When TiVRh (P2/c) (at 10 GPa) is calculated with DFT-HSE06, the DOS within ~0.4 eV of E_F is 0.602 states/eV per atom.
When Ni2Al3 (I4/mmm) (+2.4% uniaxial strain along [100]) is calculated with TPSS, the DOS within ~0.2 eV of E_F is 0.263 states/eV per atom.
When RhPS (Pmn21) is calculated with DFT-PBEsol (remark: without LO-TO splitting), the highest Γ-point phonon frequency is 469 1/cm.
We ran SevenNet-l3i5 (machine-learned potential) on Mg8TiSi3O16 (Pm) and found that its heat of formation is -2.81 eV/atom.